Calculated properties

We ran r²SCAN molecular dynamics on one impact of a neutral 25 eV Ar atom on α-quartz SiO2(0001) with 9.7 geminal silanols per nm², after adding 5.6 HCl per nm² (incident along the normal, aimed at a point 0.1 Å from the highest Si atom, on a line that passes 1.22 Å from Cl 0.6 Å above the top and 0.10 Å from Si 1.1 Å below the top, slab at 0 K) (remark: the total energy wasn't well conserved; one trajectory, not a mean) and found that its final kinetic energy Ek of the atoms left behind after a 561 fs simulation is 3.38 eV, its ΔE_pot at end of run (561 fs) is 4.95 eV and its heat carried away to the surrounding material via damping during the entire 561 fs simulation is 16.84 eV.

We ran r²SCAN molecular dynamics on one impact of a neutral 15 eV Ar atom on (2×1)-reconstructed silicon (100) surface with one fluorine atom bonded to each dimer atom (θin = 0°, aimed 0.1 Å from the midpoint of the largest gap between the top atoms, along a line 1.89 Å from Si 1.2 Å deeper than the top and 0.15 Å from Si 2.5 Å deeper than the top, surface at 0 K) (remark: one trajectory, not a mean) and found that its final kinetic energy Ek of the atoms left behind after a 537 fs simulation is 2.79 eV, its ΔE_pot at end of run (537 fs) is 8.19 eV and its heat carried away to the surrounding material via damping during the entire 537 fs simulation is 3.38 eV.

We ran r²SCAN molecular dynamics on one impact of a neutral 50 eV Ar atom on bare Al(100) (incident along the normal, aimed at a point 0.1 Å from the highest Al atom, on a line that passes 0.10 Å from Al at the top and 1.90 Å from Al 2.1 Å below the top, slab at 0 K) (remark: the slab is thin for this impact; one trajectory, not a mean) and found that its final kinetic energy Ek of the atoms left behind after a 319 fs simulation is 2.77 eV, its ΔE_pot at end of run (319 fs) is 5.59 eV and its heat carried away to the surrounding material via damping during the entire 319 fs simulation is 39.03 eV.

When one impact of a neutral 25 eV He atom on fluorinated m-HfO₂(-111) slab with F coverage of 18.3 nm⁻² (vertical incidence, aimed 0.1 Å from the highest Hf, line passing 0.54 Å from an F at z = +1.8 Å and 0.10 Å from an Hf at z = 0 (z up from the top), slab 0 K) is calculated with r²SCAN molecular dynamics (remark: one trajectory, not a mean), the final kinetic energy Ek of the atoms left behind after a 113 fs simulation is 2.24 eV, the ΔE_pot at end of run (113 fs) is 4.82 eV and the heat carried away to the surrounding material via damping during the entire 113 fs simulation is 0.45 eV.

When one impact of a neutral 50 eV Ar atom on bare TiN(100) (incident at 75° from the normal, on a line that passes 1.24 Å from N at the top and 1.97 Å from Ti 0.2 Å below the top, slab at 0 K) is calculated with r²SCAN molecular dynamics (remark: one trajectory, not a mean), the final kinetic energy Ek of the atoms left behind after a 214 fs simulation is 2.31 eV, the ΔE_pot at end of run (214 fs) is 2.34 eV and the heat carried away to the surrounding material via damping during the entire 214 fs simulation is 1.58 eV.

When one impact of a neutral 50 eV Ar atom on pristine Si₀.₅Ge₀.₅(100) in the p(2×2) asymmetric-dimer configuration (0 K slab, normal-incidence trajectory whose line lies 0.80 Å from one Ge at the top and 1.81 Å from another Ge 1.5 Å under the top) is calculated with r²SCAN molecular dynamics (remark: one trajectory, not a mean), the final kinetic energy Ek of the atoms left behind after a 692 fs simulation is 8.46 eV, the ΔE_pot at end of run (692 fs) is 20.15 eV and the heat carried away to the surrounding material via damping during the entire 692 fs simulation is 18.40 eV.